DFT results

Q: What does rVV10 give for a neutral vacancy on the O sublattice (VO) (site 3 of 4) in CuI₂O₆ [P2₁/m] (36-atom cell, μ_i = μ_i(pure element))?
A: The defect formation enthalpy ΔH_f is 1.76 eV.

Q: What does MACE-MPA-0+D3(BJ) (machine-learned potential) give for a neutral vacancy on the Al sublattice (VAl) in ordered Ga₀.₇₅Al₀.₂₅Sb [Amm2] (32-atom cell, μ_i = μ_i(pure element))?
A: The defect formation enthalpy ΔH_f is 1.37 eV.